Simulation summary

1. TlZn2SbTe4 (P-3m1): r²SCAN+rVV10 wavenumber of the lowest optical phonon at the Γ point 10 cm-1, frequency of the highest optical mode at the Γ point (LO–TO splitting included) 200 cm-1
2. Ba2GeSe4 (P21/m): r²SCAN+rVV10 wavenumber of the lowest optical phonon at the Γ point 34 cm-1, frequency of the highest optical mode at the Γ point (LO–TO splitting included) 303 cm-1, mean polar phonon frequency 44 cm-1
3. Na2Al2O(BO3)2 (P-31c): r²SCAN+rVV10 wavenumber of the lowest optical phonon at the Γ point -72 cm-1, frequency of the highest optical mode at the Γ point (LO–TO splitting included) 1417 cm-1
4. NaSnBr3 (P31c): r²SCAN+rVV10 wavenumber of the lowest optical phonon at the Γ point 24 cm-1, frequency of the highest optical mode at the Γ point (LO–TO splitting included) 199 cm-1, mean polar phonon frequency 34 cm-1
5. Tl2CdSiSe4 (I-42m): r²SCAN+rVV10 wavenumber of the lowest optical phonon at the Γ point 27 cm-1, frequency of the highest optical mode at the Γ point (LO–TO splitting included) 417 cm-1
6. Bi4O7 (Pnma): r²SCAN+rVV10 wavenumber of the lowest optical phonon at the Γ point 28 cm-1, frequency of the highest optical mode at the Γ point (LO–TO splitting included) 652 cm-1, mean polar phonon frequency 93 cm-1
7. Ba3Pb6As4S15 (R3m): r²SCAN+rVV10 wavenumber of the lowest optical phonon at the Γ point 25 cm-1, frequency of the highest optical mode at the Γ point (LO–TO splitting included) 364 cm-1
8. Na3Sn2Cl7 (P1): r²SCAN+rVV10 wavenumber of the lowest optical phonon at the Γ point 49 cm-1, frequency of the highest optical mode at the Γ point (LO–TO splitting included) 266 cm-1, mean polar phonon frequency 95 cm-1
9. paraelectric SbSI (Pnma): r²SCAN+rVV10 wavenumber of the lowest optical phonon at the Γ point 25 cm-1, frequency of the highest optical mode at the Γ point (LO–TO splitting included) 331 cm-1, mean polar phonon frequency 31 cm-1
10. KCO2(NO3) (P1): r²SCAN wavenumber of the lowest optical phonon at the Γ point 75 cm-1, frequency of the highest optical mode at the Γ point (LO–TO splitting included) 2414 cm-1
11. hexagonal elpasolite Cs2NaAlF6 (R-3m): r²SCAN+rVV10 wavenumber of the lowest optical phonon at the Γ point 61 cm-1, frequency of the highest optical mode at the Γ point (LO–TO splitting included) 641 cm-1
12. HfZrSe4S2 (Pm): r²SCAN+rVV10 wavenumber of the lowest optical phonon at the Γ point 12 cm-1, frequency of the highest optical mode at the Γ point (LO–TO splitting included) 352 cm-1